Simulation summary

Crystal & Case & Theory & Remark & Result \\
\hline
SiO₂ on a Si(001) substrate (model #2) & Si dangling bond (backed by three Si, a centre of the Pb family) near the interface, 1.1 Å into the Si from interface 1, total charge 0, reaction: Si• + H2 → Si-H + H & r2SCAN+rVV10 & one path at one site in one model; the released atom ends up bonded, not free; the same calculation in HSE06 missed its lab check & ETS − EIS 0.83 eV \\
regular Si-O bond near the interface of nitrided SiO2 on 4H-SiC(11-20) & 0.7 Å into the amorphous SiO2 from interface 1, total charge 0, reaction: Si-O + HF → Si-F + H-O & r2SCAN+rVV10 & one path at one site in one model; an end point may not be fully relaxed; not checked against measurements & ETS − EIS 1.11 eV; backward barrier 0.17 eV; EFS − EIS 0.95 eV \\